Computed values

formula  symmetry  method  K/G  longitudinal elastic wave velocity (v$_l$) [km/s]  v$_t$ [km/s]  average acoustic velocity [km/s]  θ$_{Debye}$ [K]  minimum lattice thermal conductivity κ$_{min}$ [W/mK]
Nd3NiAlS7  P63  DFT (r2SCAN)  1.96  4.78  2.64  2.94  313  0.72